First-principles data

C-type Y<sub>2</sub>O<sub>3</sub>, (V<sub>O</sub>–Al<sub>Y</sub>) defect complex, charge -1, spin 1/2, on the Y site with 6 O at a mean 2.28 Å, about C1 symmetry, nucleus: O with 4 Y at 2.25 to 2.34 Å, 4.35 Å from the atom with the most spin
functional: PBEsol on HSE06 geometries
isotropic ¹⁷O hyperfine coupling a: -6.54 MHz
axial ¹⁷O hyperfine coupling b (A∥ = a + 2b): -1.18 MHz
quadrupole coupling eQVzz/h of ¹⁷O: -0.79 MHz
net spin on the atom (in its Voronoi cell): 0.027 electrons

Si<sub>3</sub>Ge (space group P-4m2) with 12.5% of the Ge atoms replaced by Tl (1.5×10²¹ cm⁻³), chemically ordered alloy, periodic neutral impurities, r2SCAN lattice of the undoped host, spin-orbit coupling neglected
functional: DFT (r2SCAN)
remark: not checked against measurements
spectral weight kept by the unfolded band (at the Fermi surface): 61 %
share of the band on Tl (at the Fermi surface): 13 %
share of the band on the replaced atom before doping (at the Fermi surface): 4.2 %

V on Zr's site in amorphous Ru50Zr50, mean over sites
functional: DFT (r2SCAN)
remark: not checked against measurements; a learned potential made the glass; only 1 site gave a value
substitution energy (against bulk V and bulk Zr): 1.16 eV

Aurivillius-phase SrBi<sub>2</sub>Ta<sub>2</sub>O<sub>9</sub> (Cmc2<sub>1</sub>, no. 36), Au<sub>i</sub>, chemical potentials referenced to the elemental phases
functional: rev-vdW-DF2 with HSE06 band edges
remark: a lower state may be missing; not checked against measurements
formation energy with Fermi level in mid gap: 2.60 eV
most stable charge with Fermi level in mid gap: 1 e